Task: estimate the r²SCAN+rVV10 result for a cubic NaBr (100)/monoclinic Ga2O3 (100) junction.
Answer: work per unit area to separate the interface into two free surfaces 0.291 J m-2, shortest distance across the interface 2.96 Å and dipole potential step across the interface -0.367 eV

Task: estimate the r²SCAN+rVV10 result for a monoclinic LuNbO4 (110)/tetragonal ZnF2 (100) junction.
Answer: work per unit area to separate the interface into two free surfaces 1.25 J m-2, shortest distance across the interface 1.94 Å and dipole potential step across the interface -1.45 eV

Task: estimate the r²SCAN+rVV10 result for an orthorhombic PbCl2 (001)/monoclinic Te2O5 (100) junction.
Answer: work per unit area to separate the interface into two free surfaces 0.645 J m-2, shortest distance across the interface 2.27 Å and dipole potential step across the interface -2.08 eV

Task: estimate the r²SCAN+rVV10 result for a trigonal TiTe2 (0001)/rhombohedral ScCl3 (0001) junction (remark: this method failed a lab check: work of separation).
Answer: work per unit area to separate the interface into two free surfaces 0.238 J m-2

Q: What does r²SCAN+rVV10 give for Fm-3m Al(111) on Cmcm BaPdS2(110), fit 2 (remark: this method failed a lab check: work of separation)?
A: The work per unit area to separate the interface into two free surfaces is 0.610 J m-2.

Q: What does r²SCAN+rVV10 give for P42/mnm ZnF2(110) on R-3m NiCl2(0001)?
A: The work per unit area to separate the interface into two free surfaces is 0.228 J m-2, the shortest distance across the interface is 3.02 Å and the dipole potential step across the interface is 0.0466 eV.

Task: estimate the r²SCAN+rVV10 result for Fm-3m LiCl(100) on R-3m LiRhO2(0001).
Answer: work per unit area to separate the interface into two free surfaces 0.606 J m-2, shortest distance across the interface 1.94 Å and dipole potential step across the interface 1.82 eV

Q: What does r²SCAN+rVV10 give for a Ta (110) coating on S-terminated Ti2SC (0001)?
A: The reversible work per unit area to separate the interface into two free surfaces is 3.49 J m-2, the adhesion energy Wad (capped at twice the metal's surface energy) is 3.49 J m-2, the equilibrium contact angle is 77.2 degrees and the metal–substrate distance is 1.95 Å.

Q: What does r²SCAN+rVV10 give for a cubic NaBr (100)/cubic InP (100) junction?
A: The work per unit area to separate the interface into two free surfaces is 0.511 J m-2, the shortest distance across the interface is 2.94 Å and the dipole potential step across the interface is -1.03 eV.

Task: estimate the r²SCAN+rVV10 result for CoAl(110) on Al-ended Ti2AlC(0001) (211 MAX structure).
Answer: reversible work per unit area to separate the interface into two free surfaces 3.52 J m-2, adhesion energy Wad (capped at twice the metal's surface energy) 3.52 J m-2, equilibrium contact angle 71.6 degrees and metal–substrate distance 2.08 Å

Task: estimate the r²SCAN+rVV10 result for a cubic Li2Te (111)/cubic CdTe (111)B junction, fit 2.
Answer: work per unit area to separate the interface into two free surfaces 0.708 J m-2, shortest distance across the interface 2.70 Å and dipole potential step across the interface -1.26 eV

Q: What does r²SCAN+rVV10 give for a hexagonal AlN (10-10)/cubic BN (111)B junction, fit 3?
A: The work per unit area to separate the interface into two free surfaces is 3.37 J m-2, the shortest distance across the interface is 1.42 Å and the dipole potential step across the interface is -1.49 eV.

Q: What does r²SCAN+rVV10 give for a hexagonal Tc (0001)/rhombohedral CdCl2 (0001) junction (remark: this method failed a lab check: work of separation)?
A: The work per unit area to separate the interface into two free surfaces is 0.726 J m-2.

Task: estimate the r²SCAN+rVV10 result for Fm-3m Pt(111) on Fm-3m CdO(100) (remark: this method failed a lab check: work of separation).
Answer: work per unit area to separate the interface into two free surfaces 1.67 J m-2

Task: estimate the r²SCAN+rVV10 result for Fm-3m RbH(110) on P213 ZrOS(110), fit 2.
Answer: work per unit area to separate the interface into two free surfaces 1.36 J m-2, shortest distance across the interface 1.97 Å and dipole potential step across the interface -3.34 eV

Q: What does r²SCAN+rVV10 give for Cmcm TlI(010) on Pnma BaI2(101), fit 2?
A: The work per unit area to separate the interface into two free surfaces is 0.352 J m-2, the shortest distance across the interface is 3.26 Å and the dipole potential step across the interface is -0.251 eV.